DFT results

We ran r2SCAN on a small hole polaron in ordered Ga0.75Al0.25N [Cm] (remark: no self-trapped carrier was found) and found that its trapping energy E_trap is 0.00 eV.
We ran HSE06 on B substituting for Ga complexed with Cd substituting for Ga in wurtzite GaN [P63mc] and found that its μ_spin(q = +1) is 2 Bohr magnetons, its μ_spin(q = 0) is 1 Bohr magnetons and its μ_spin(q = -1) is 0 Bohr magnetons.
We ran r2SCAN on a CsCl-type OsAl(111) slab (outermost layer a half-occupied layer of Os, subsurface Al) and found that its E_vac − EF is 4.91 eV.
We ran HSE06 on Mg on Ti's site next to Mg on Ti's site in anatase TiO2 [I41/amd] and found that its μ_spin(q = -4) is 0 Bohr magnetons.